DFT results

r²SCAN molecular dynamics gives a knocked-on oxygen atom in hafnium(IV) oxide (baddeleyite-type monoclinic cell, a < b < c, β = 99°, recoil atom bonded to 3 Hf, 192-atom supercell at 0 K, PKA direction [-0.48 0.21 1], 46° off the direction to a bonded neighbour, impact parameter 1.1 Å to the O atom 2.5 Å ahead, single trajectory, PKA energy 88.7 eV) (remark: the pseudopotentials are a few % off in the closest collision) a distance between the recoiling atom and its original site 313.81 fs into the recoil of 4.46 Å, a distance between the recoiling atom and its original site 469.51 fs into the recoil of 4.34 Å and a distance between the recoiling atom and its original site 702 fs into the recoil of 4.13 Å.
r²SCAN+rVV10 gives a top Al atom (originally bonded to 6 F) carrying 2 NMe2 (the surface has 2 F fewer) on 6-coordinate surface site on α-AlF3(01-12) (1.92 nm² slab cell) (remark: a state may be metastable) an Al Bader charge of 2.59 e, a total ligand charge by Bader partitioning of -1.51 e, a Δz(Al), outward positive of 0.05 Å, a length of the shortest bond between Al and a surface atom of 1.82 Å and a number of remaining Al–surface bonds of 4.
r²SCAN+rVV10 gives Si0.5Ge0.5(100)-(2×1) with one H per dimer atom, at an adsorbed HCl amount of 2.4 nm⁻² (1.23 nm² slab cell) (remark: a rebuilt layer, which a real surface needn't reach; one random arrangement of the alloy; this method missed its lab check on level shifts) a vacuum level offset between the modified and unmodified surfaces (modified minus unmodified), referenced to the bulk-like region of the slab of 0.32 eV.
HSE06-D3(BJ) on r²SCAN+rVV10 geometries predicts that an isolated H atom on unsupported graphene with a DV defect (remark: barely checked against measurements) has a binding energy at the most stable site (relative to the free atom, positive if bound) of 2.66 eV.
ωB97M-V/SMD//B3LYP-D4 predicts that the aqueous cleavage of the B-O bond of BF2-OSi(OH)3 (a cluster model of borosilicate glass) by HF with HCl (3 further explicit waters, etchant at 1 mol/L, its parts already together, associative path) (remark: this method missed its lab check) has a ΔE_elec of the reactant complex vs. separated reactants of -51.2 kJ mol⁻¹, an electronic energy of adduct IM1 with respect to the separated reactants of -120.0 kJ mol⁻¹, an electronic energy of the second transition state (hydrogen transfer) with respect to the isolated reactants of -97.9 kJ mol⁻¹, an INT2 (adduct) electronic energy relative to infinitely separated reactants of -104.6 kJ mol⁻¹ and an electronic energy of the exit-channel complex relative to the separated-reactant asymptote of -114.6 kJ mol⁻¹.
r²SCAN predicts that an ordered alloy with Te on 1 of 8 N sites in AlN [P63mc] (wurtzite structure, neutral Al8N7Te cell of symmetry P3m1, in tension along [0001], other stresses relaxed) (remark: the structure may change to another form before the highest stress; on a k-mesh that may miss the band edges) has a calculated E_g at a tensile strain of 19.6% (highest filled to lowest empty state, 0 if the impurity supplies carriers) of 0.13 eV, a calculated E_g at a tensile strain of 20% (highest filled to lowest empty state, 0 if the impurity supplies carriers) of 0.13 eV, a calculated E_g at a tensile strain of 20.6% (highest filled to lowest empty state, 0 if the impurity supplies carriers) of 0.00 eV, a calculated E_g at a tensile strain of 21.2% (highest filled to lowest empty state, 0 if the impurity supplies carriers) of 0.00 eV and a calculated E_g at a tensile strain of 22.5% (highest filled to lowest empty state, 0 if the impurity supplies carriers) of 0.00 eV.
PBEsol (partly with r²SCAN force constants) + T-matrix and Boltzmann transport predicts that a Pb atom occupying a Zn lattice site (Pb_{Zn}) in IGZO [R3m] (ordered approximant, +2 charged defect, excl. free-carrier scattering, directional avg.) (remark: the same calculation in r2SCAN missed its lab check on dopants that give free carriers; the defect's scattering is probably a little low; the real, disordered material conducts heat much less well) has a κ_L at 300 K with 1 × 10¹⁷ defects/cm³ of 22.7 W/(m K), a κ_L at 300 K with 1 × 10¹⁸ defects/cm³ of 22.5 W/(m K), a phononic thermal conductivity at 300 K with 1 × 10¹⁹ defects per cubic centimetre of 21.1 W/(m K), a phonon thermal conductivity at 300 K and a defect density of 1 × 10²⁰ cm⁻³ of 15.8 W/(m K) and a lattice thermal conductivity κ_L (300 K, 1e21 defects/cm³) of 8.12 W/(m K).
r²SCAN + defect scattering theory predicts that one added atom of sulfur in titanium disilicide [Fddd] (on the Si sublattice, displacing the host Si, axes ordered a < b < c) (remark: not checked against measurements; less reliable, as a host atom has left its site) has an isotropic average of the dilute-limit defect resistivity per at.% of 15.4 μΩ cm per at.%, a dρ_0,a/dc (c → 0) of 12.4 μΩ cm per at.%, a specific residual resistivity along the b axis (dilute limit) of 17.8 μΩ cm per at.% and a dilute-limit defect resistivity per at.% for current along c of 16.0 μΩ cm per at.%.